* amorphous SiO2 with 4.1 OH per nm², pentakis(dimethylamido)tantalum adsorbed on a full inhibitor layer of bis(dimethylamino)dimethylsilane (bound by SiMe2(NMe2)2 + H* → SiC4H12N* + C2H7N; 2.1 per nm²), less one molecule per cell,, 1.45 nm² cell: transition-state theory on HSE06-D3(BJ)//r²SCAN+rVV10 (remark: not checked against measurements; one patch of a glass that a learned potential made; the reference layer relaxed to a lower form; the slab has a lower form; with estimated vibrations) kB T² d ln k_des/dT for molecular desorption at 250 °C 0.85 eV, log10 of the molecular desorption rate constant in s⁻¹ at 150 °C 9.5, log10 of the molecular desorption rate constant in s⁻¹ at 250 °C 11.4, log10 of the molecular desorption rate constant in s⁻¹ at 350 °C 12.7
* a-Si₃N₄ slab terminated by NH₂ (4.3 nm⁻²) and NH (4.3 nm⁻²), MoCl5 adsorbed on a full inhibitor layer of 1,2,4-triazole (bound by triazole + NH2* → C2H2N3* + NH3; 3.4 per nm²), 1.16 nm² cell: transition-state theory on r²SCAN+rVV10 (remark: not checked against measurements; one patch of a glass that a learned potential made; the slab has a lower form; with estimated vibrations) kB T² d ln k_des/dT for molecular desorption at 400 °C 1.48 eV, log10 of the prefactor of molecular desorption in s⁻¹ at 400 °C 19.1, log10 of the molecular desorption rate constant in s⁻¹ at 250 °C 4.8, log10 of the molecular desorption rate constant in s⁻¹ at 400 °C 8.0, log10 of the molecular desorption rate constant in s⁻¹ at 550 °C 10.0